Simulation summary

MACE-MPA-0 (machine-learned potential) predicts that KYbS2 (potassium ytterbium sulfide) in P63/mmc (remark: doubtful: it relaxed to a cell whose proportions differ from the given one's by over 8%) has an elastic constant C11 of 27.08 GPa, an elastic constant C12 of 30.81 GPa, an elastic constant C13 of 24.79 GPa, an elastic constant C33 of 40.95 GPa and an elastic constant C44 of 19.62 GPa.
PET-OMat-S (machine-learned potential) gives Au2CuSb4 in R-3m an elastic constant C11 of 74.82 GPa, an elastic constant C12 of 50.33 GPa, an elastic constant C13 of 50.31 GPa, an elastic constant C33 of 60.32 GPa and an elastic constant C44 of -174.3 GPa.
DFT (PBEsol) predicts that Fe6O in P-31m (remark: doubtful: the cell is unstable against strain in DFT) has an elastic constant C11 of 193.9 GPa, an elastic constant C12 of 192.5 GPa, an elastic constant C13 of 67.13 GPa, an elastic constant C33 of 180.2 GPa and an elastic constant C44 of 1.36 GPa.
DFT-LDA gives the Pt-Sn compound Pt3Sn in Fm-3m (remark: doubtful: the cell is unstable against strain in DFT) an elastic constant C11 of 214.3 GPa, an elastic constant C12 of 244.0 GPa and an elastic constant C44 of 86.72 GPa.
SevenNet-l3i5 (machine-learned potential) predicts that the U-Pd-Zn compound UPdZn4 in F-43m has an elastic constant C11 of 75.08 GPa, an elastic constant C12 of 93.59 GPa and an elastic constant C44 of 0.11 GPa.
r2SCAN meta-GGA gives the La-Pb compound LaPb in Pm-3m (remark: doubtful: the cell is unstable against strain in DFT) an elastic constant C11 of -6.24 GPa, an elastic constant C12 of 77.92 GPa and an elastic constant C44 of -23.49 GPa.
DFT (PBEsol) predicts that CaSc2Te4 (calcium scandium telluride) in I422 (at the lattice parameters of CaAl2Te4) has an elastic constant C11 of 32.01 GPa, an elastic constant C12 of 23.48 GPa, an elastic constant C13 of 24.90 GPa, an elastic constant C33 of 115.6 GPa and an elastic constant C44 of -27.49 GPa.
PET-OMat-S (machine-learned potential) predicts that the Ag-Pd-Sn compound Ag5PdSn2 in R3m has an elastic constant C11 of 122.7 GPa, an elastic constant C12 of 69.73 GPa, an elastic constant C13 of 54.70 GPa, an elastic constant C33 of 135.4 GPa and an elastic constant C44 of 12.94 GPa.
PET-OMat-S (machine-learned potential) gives the Nb-Mo-Al compound Nb2MoAl in Fm-3m an elastic constant C11 of 164.1 GPa, an elastic constant C12 of 173.0 GPa and an elastic constant C44 of 50.98 GPa.
r2SCAN meta-GGA predicts that CaCrH6 (calcium chromium hydride) in R-3 (remark: doubtful: the cell is unstable against strain in DFT) has an elastic constant C11 of 86.71 GPa, an elastic constant C12 of 24.96 GPa, an elastic constant C13 of 24.73 GPa, an elastic constant C33 of 46.22 GPa and an elastic constant C44 of -23.56 GPa.
SevenNet-l3i5 (machine-learned potential) predicts that the Ti-Nb compound TiNb6 in I4/mmm has an elastic constant C11 of 211.0 GPa, an elastic constant C12 of 144.5 GPa, an elastic constant C13 of 141.2 GPa, an elastic constant C33 of 212.5 GPa and an elastic constant C44 of -2.41 GPa.
CHGNet 0.3.0 (machine-learned potential) gives Ca3CdNb2O9 (calcium cadmium niobium oxide) in P-3m1 an elastic constant C11 of 25.15 GPa, an elastic constant C12 of 238.9 GPa, an elastic constant C13 of 72.52 GPa, an elastic constant C33 of 148.6 GPa and an elastic constant C44 of -20.94 GPa.
DFT (PBEsol) gives the Rh-Cu-Al compound Rh2CuAl4 in I4/mmm (remark: doubtful: the cell is unstable against strain in DFT) an elastic constant C11 of 125.7 GPa, an elastic constant C12 of 190.7 GPa, an elastic constant C13 of 85.27 GPa, an elastic constant C33 of 248.6 GPa and an elastic constant C44 of 85.55 GPa.
DFT (PBEsol) predicts that lanthanum diphosphide in Fm-3m (remark: doubtful: the cell is unstable against strain in DFT) has an elastic constant C11 of -20.45 GPa, an elastic constant C12 of 100.3 GPa and an elastic constant C44 of 23.23 GPa.
DFT (PBEsol) gives Sr2BO3Br in P321 (remark: doubtful: the cell is unstable against strain in DFT) an elastic constant C11 of 40.17 GPa, an elastic constant C12 of 47.74 GPa, an elastic constant C13 of 7.60 GPa, an elastic constant C33 of 31.17 GPa and an elastic constant C44 of -12.25 GPa.
DFT (PBEsol) gives the Nb-Mn-Ir compound Nb5MnIr4 in P4/mmm (remark: doubtful: the cell is unstable against strain in DFT) an elastic constant C11 of 424.1 GPa, an elastic constant C12 of 146.7 GPa, an elastic constant C13 of 221.5 GPa, an elastic constant C33 of 410.5 GPa and an elastic constant C44 of -117.5 GPa.
DFT (PBEsol) predicts that Mn4CoIr3 in I4/mmm has an elastic constant C11 of 413.0 GPa, an elastic constant C12 of 90.32 GPa, an elastic constant C13 of 208.9 GPa, an elastic constant C33 of 304.7 GPa, an elastic constant C44 of 155.3 GPa and a Poisson's ratio (Hill average) of 0.322.
PET-OMAD-S (machine-learned potential) predicts that the Y-Ti-Pt compound YTiPt2 in P4/mmm (at the lattice parameters of YHfPt2) has an elastic constant C11 of 138.5 GPa, an elastic constant C12 of 82.29 GPa, an elastic constant C13 of 77.08 GPa, an elastic constant C33 of -25.78 GPa and an elastic constant C44 of 19.78 GPa.
MACE-MPA-0 (machine-learned potential) predicts that Ca2FeTaO6 in P4/mmm has an elastic constant C11 of 327.8 GPa, an elastic constant C12 of 97.19 GPa, an elastic constant C13 of 89.10 GPa, an elastic constant C33 of 270.8 GPa and an elastic constant C44 of -59.48 GPa.
DFT-LDA predicts that Ba2TlNbO6 in R-3 has an elastic constant C11 of -120.7 GPa, an elastic constant C12 of 484.6 GPa, an elastic constant C13 of 106.9 GPa, an elastic constant C33 of 221.4 GPa and an elastic constant C44 of -159.2 GPa.
SevenNet-l3i5 (machine-learned potential) predicts that La2GdO4Cl in P4/mmm has an elastic constant C11 of 140.5 GPa, an elastic constant C12 of 54.05 GPa, an elastic constant C13 of 14.68 GPa, an elastic constant C33 of 59.82 GPa and an elastic constant C44 of -11.34 GPa.
DFT (PBEsol) predicts that Sr2Y2O5 (strontium yttrium oxide) in P4/mmm (remark: doubtful: the cell is unstable against strain in DFT) has an elastic constant C11 of 137.5 GPa, an elastic constant C12 of 149.7 GPa, an elastic constant C13 of 63.19 GPa, an elastic constant C33 of 125.4 GPa and an elastic constant C44 of 26.60 GPa.
DFT-LDA predicts that copper dialuminide in I4/mmm (remark: doubtful: differences from other cells or methods may come from unequal k-meshes, smearings or other settings) has an elastic constant C11 of 173.4 GPa, an elastic constant C12 of 90.24 GPa, an elastic constant C13 of 63.54 GPa, an elastic constant C33 of 184.4 GPa and an elastic constant C44 of -5.72 GPa.
PET-OMat-S (machine-learned potential) gives AgInSn in F-43m an elastic constant C11 of 32.98 GPa, an elastic constant C12 of 40.73 GPa and an elastic constant C44 of -13.32 GPa.